Calculated properties

Crystal & Symmetry & Theory & Computed band gap [eV] \\
\hline
Hg$_3$ZrO$_2$F$_6$ & P$\bar{3}$m1 & DFT-HSE06 & 3.7 \\
K$_3$MnZr$_2$S$_6$ (potassium manganese zirconium sulfide) & C2/m & DFT-HSE06 & 0.0 \\
ordered AuInSe$_{1.5}$S$_{0.5}$ & C2 & DFT-HSE06 & 2.0 \\
La$_3$ZnN (lanthanum zinc nitride) & R$\bar{3}$c & r2SCAN+rVV10 & 0.0 \\
Ba$_2$AlPaS$_6$ (barium aluminum protactinium sulfide) & Fm$\bar{3}$m & DFT-HSE06 & 2.3 \\
RbBiBeS$_3$ (rubidium bismuth beryllium sulfide) & P2$_1$/m & DFT-HSE06 & 2.6 \\
Ag4HfTe4 & I-42m & DFT-HSE06 & 2.3 \\
Na2PaNpO6 & P21/c & DFT-HSE06 & 3.1 \\
Na$_2$CaZn$_2$S$_4$ (sodium calcium zinc sulfide) & C2/m & DFT-HSE06 & 3.3 \\
CsNH$_2$SO$_3$ & P2$_1$/c & DFT-HSE06 & 7.0 \\
C$_{12}$H$_{12}$BF$_2$N$_3$O & P$\bar{1}$ & DFT-HSE06 & 3.4 \\
C$_4$H$_7$CdIN$_2$OS$_2$ & P2$_1$/c & DFT-HSE06 & 4.3 \\
Ti$_4$PS$_5$ & C2/m & DFT-r2SCAN & 0.0 \\
CrN$_2$Se$_2$ & C2/m & DFT-HSE06 & 0.0 \\
IrVO$_5$ (iridium vanadium oxide) & C2/c & DFT-HSE06 & 1.2 \\
Mg8Ga3Ge2 & Cmmm & DFT-r2SCAN & 0.0 \\
HfZr$_2$IrAg$_2$Al$_3$ & Amm2 & DFT-r2SCAN & 0.0 \\
CaSn$_5$Te$_6$ (calcium tin telluride) & C2/m & DFT-HSE06 & 0.6 \\
CaHfWO$_6$ (calcium hafnium tungsten oxide) & P$\bar{3}$1c & DFT-r2SCAN & 3.9 \\
C$_8$H$_5$BrN$_4$ & P2$_1$/c & DFT-HSE06 & 4.0 \\
intermetallic Ca$_3$IrGa$_3$ & C2/m & DFT-r2SCAN & 0.0 \\
C$_6$H$_4$ClOTl & I$\bar{4}$ & r2SCAN+rVV10 & 3.0 \\
monoclinic Li4RhSnO6 & No. 5 & DFT-HSE06 & 1.8 \\
FrP$_{15}$ (francium phosphide) & P$\bar{1}$ & r2SCAN+rVV10 & 1.5 \\
Ag$_3$FeF$_7$ (silver iron fluoride) & Cm & DFT-HSE06 & 0.9 \\
Ba$_3$SrNb$_2$O$_9$ (barium strontium niobium oxide) & P6$_3$/m & DFT-HSE06 & 5.2 \\
intermetallic Ti$_4$Co$_5$Cu & P4/mmm & DFT-r2SCAN & 0.0 \\
HgSn$_3$SbAs & P2$_1$/m & DFT-HSE06 & 0.0 \\
Ca$_2$IrAgC (calcium iridium silver carbide) & P4/mmm & DFT-HSE06 & 0.0 \\
HgZnGeS$_4$ & I$\bar{4}$ & DFT-HSE06 & 2.4 \\
C$_{13}$H$_{14}$N$_2$O & P$\bar{1}$ & DFT-HSE06 & 2.6 \\
Ca4Te3S & P2/c & DFT-HSE06 & 2.3 \\